Computed values

formula & symmetry & case & functional & remark & result \\
\hline
In2GaBAs4 & Pmm2 & - & PET-OMAD-S (machine-learned potential) & without LO-TO splitting & top zone-centre optical mode 545 cm-1 \\
CuIrSrZn & R3m & -1% uniaxial strain along [1-100] & PBEsol & without LO-TO splitting & top zone-centre optical mode 253 cm-1 \\
CdMn₂O₆Ti & R3 & on the lattice of CdMn2SnO6 & N12-SX & - & highest spin moment of any atom 4.483 Bohr magnetons \\
Sr4Mg2SbAs3 & Cm & - & LDA & doubtful: it includes the strain energy of another functional's geometry & enthalpy of formation -1.06 eV atom⁻¹ \\
LaInSi2 & P-3m1 & -1.5% biaxial strain in the (11-20) plane & r2SCAN & - & lowest q = 0 optical phonon frequency ν_opt (minus sign if imaginary) 60.66 cm-1 \\
AuAgCu & I4mm & - & PBEsol & without LO-TO splitting & top zone-centre optical mode 200 cm-1 \\
Cu₂SnTe₃ & Imm2 & +3% biaxial strain in the (010) plane & r2SCAN & - & average volume per atom 29.9 A^3/atom \\
Al₄InP₂Sb₃ & R3m & - & PET-OMat-S (machine-learned potential) & - & elastic constant C44 24.98 GPa; isotropic Poisson ratio (VRH) 0.278; empirical-model Hv 4.160 GPa; longitudinal acoustic velocity (polycrystalline average) 4.763 km/s; speed of sound (shear waves, polycrystal) 2.640 km/s; Debye temperature from elastic constants 290.8 K \\